First-principles data

| crystal | symmetry | functional | result |
|---|---|---|---|
| α-SnF₂ | - | DFT-HSE06 | theoretical band gap 3.9 eV |
| Ag₅AsS₅ | C2/m | DFT-r2SCAN | states at the Fermi level per eV per atom of its element (Ag 4d) 0.19; states at the Fermi level per eV per atom of its element (As 4s) 0.078; states at the Fermi level per eV per atom of its element (As 4p) 0.35; states at the Fermi level per eV per atom of its element (S 3p) 0.48 |
| C₁₀H₁₂F₆O₆ | P2₁/c | r2SCAN+rVV10 shifted to the HSE06 gap | refractive index at 589 nm (at 47° from a) 1.48; refractive index at 589 nm (along b) 1.54; refractive index at 589 nm (at 37° from c) 1.57 |
| Y₃ZnIn₂ | P4/mmm | DFT-r2SCAN | absorption of a small sphere in water (400 to 700 nm) 14 μm²/μm³; absorption of a small sphere in water (700 to 1350 nm) 3.9 μm²/μm³ |
| EuThAs₂ | R3̄m | DFT-HSE06 | theoretical band gap 0.0 eV |
| Ra₂PbTeO₆ | Fm3̄m | DFT-r2SCAN | highest NQR line (O) 2.07 MHz |
| Ta2RuTe4 | P-1 | r2SCAN+rVV10 | states at Fermi level with spin-orbit coupling 0.42 per eV per atom |
| Sc₄CoRh₂Au | R3̄m | DFT-r2SCAN | states at Fermi level with spin-orbit coupling 0.54 per eV per atom |